Simulation summary

r2SCANh run on sulvanite-type Cu3TaSe4 (P-43m) finished: formation energy = -0.66 eV per atom
r2SCAN+rVV10 run on Nb2S3 (P21/m, #11) finished: formation energy = -1.28 eV per atom
DFT-r2SCAN run on W3Nb (Fm-3m, #225) finished: formation energy = -0.06 eV per atom
DFT-HSE06 run on scheelite-type LaAsO4 finished: formation energy = -2.48 eV per atom; vs experiment: LaAsO4 (P21/c): formation enthalpy -1556.9 kJ/mol (298 K)